InGaZnO4 (amorphous), O vacancy holding one H (charge 0; as H on metal; the missing O was bonded to 1 Ga and 2 Zn; nearest metals Zn at 1.8 Å, Ga at 1.9 Å, Zn at 2.0 Å, Zn at 2.7 Å and Zn at 3.3 Å); HSE06 on r²SCAN geometries (remark: not checked against measurements; a learned potential made the glass; it may ionize in a larger cell; this form is never the stable one in HSE06); standard deviation σ of the entire In, Ga and H hyperfine pattern in ESR 102.1 mT; overall ESR hyperfine broadening from In, Ga and H nuclei (standard deviation σ, single dominant nucleus excluded) 6.5 mT; spin-density participation ratio normalised to a cell of about 170 atoms 0.031
amorphous In-Ga-Zn-O (In:Ga:Zn = 1:3:2), O vacancy with one H 2.4 Å away (charge 0; as H on metal; the missing O was bonded to 2 In, 1 Ga and 1 Zn; the metals nearest to the vacant site are In at 2.0 Å, In at 2.1 Å, Ga at 2.2 Å, Zn at 2.5 Å and Zn at 3.6 Å); HSE06 on r²SCAN geometries (remark: not checked against measurements; a learned potential made the glass; this form is never the stable one in HSE06); standard deviation σ of the entire In, Ga and H hyperfine pattern in ESR 485.0 mT; overall ESR hyperfine broadening from In, Ga and H nuclei (standard deviation σ, single dominant nucleus excluded) 79.1 mT; spin-density participation ratio normalised to a cell of about 170 atoms 0.033
amorphous In-Ga-Zn oxide (In:Ga:Zn = 1:1:2), O vacancy holding one H (charge 0; as H on metal; the missing O was bonded to 1 In, 1 Ga and 2 Zn; nearest metals In at 1.6 Å, Zn at 2.3 Å, Zn at 2.4 Å, Ga at 2.4 Å and Ga at 3.5 Å); r²SCAN (remark: not checked against measurements; a learned potential made the glass; this form is never the stable one in HSE06); standard deviation σ of the entire In, Ga and H hyperfine pattern in ESR 388.9 mT; overall ESR hyperfine broadening from In, Ga and H nuclei (standard deviation σ, single dominant nucleus excluded) 6.9 mT; spin-density participation ratio normalised to a cell of about 160 atoms 0.050
a-In-Zn-O (cation ratio In:Zn = 1:3), O vacancy holding one H (charge 0; as H on metal; the missing O was bonded to 4 Zn; nearest metals Zn at 1.9 Å, Zn at 2.1 Å, Zn at 2.1 Å, Zn at 2.7 Å and Zn at 3.3 Å); HSE06 on r²SCAN geometries (remark: not checked against measurements; a learned potential made the glass; the structure isn't a minimum in HSE06; it may ionize in a larger cell; this form is never the stable one in HSE06); standard deviation σ of the entire In, Ga and H hyperfine pattern in ESR 13.7 mT; overall ESR hyperfine broadening from In, Ga and H nuclei (standard deviation σ, single dominant nucleus excluded) 7.9 mT; spin-density participation ratio normalised to a cell of about 150 atoms 0.049
a-In-Ga-O (cation ratio In:Ga = 3:1), O vacancy with one H 3.2 Å away (charge 0; as H on metal; the missing O was bonded to 4 In; the metals nearest to the vacant site are In at 1.9 Å, In at 2.0 Å, In at 2.4 Å, In at 3.8 Å and In at 3.8 Å); LAK on r²SCAN geometries (remark: not checked against measurements; a learned potential made the glass; it may ionize in a larger cell; this form is never the stable one in HSE06); standard deviation σ of the entire In, Ga and H hyperfine pattern in ESR 429.9 mT; overall ESR hyperfine broadening from In, Ga and H nuclei (standard deviation σ, single dominant nucleus excluded) 54.4 mT; spin-density participation ratio normalised to a cell of about 180 atoms 0.049
a-In-Zn-O (cation ratio In:Zn = 5:1), interstitial H (charge 0; as H on metal; nearest metals Zn at 1.8 Å, In at 2.2 Å, In at 2.8 Å, In at 3.0 Å and Zn at 3.1 Å); HSE06 on r²SCAN geometries (remark: not checked against measurements; a learned potential made the glass; the structure isn't a minimum in HSE06; this form is never the stable one in HSE06); standard deviation σ of the entire In, Ga and H hyperfine pattern in ESR 30.7 mT; overall ESR hyperfine broadening from In, Ga and H nuclei (standard deviation σ, single dominant nucleus excluded) 15.5 mT; spin-density participation ratio normalised to a cell of about 170 atoms 0.026